{"formula": "Zn5Te4S", "sg": "I-4", "case": "temperature: 900, bands: hse06, carriers: electrons, doping: 19", "xc": "AMSET without the carriers' screening of phonons (r2SCAN's bands fitted to HSE06's, with spin-orbit coupling)", "rate at which polar phonons scatter electrons in the pure crystal at 900 K [per ps]": 84.8, "Seebeck coefficient with 10¹⁹ electrons per cm³ at 900 K by AMSET [μV/K]": -193}